Simulation summary

Crystal, Symmetry, Functional, Tuned share of exact exchange at short range [%], Spread of the Wannier function that it's tuned on [Å²]
Bi1 K2 Mg2 Sb1, No. 129, an optimally tuned hybrid (PBE-based), 38.8, 3.81
Cs1 O8 S2 Sc1, No. 147, an optimally tuned hybrid (PBE-based), 40.0, 3.18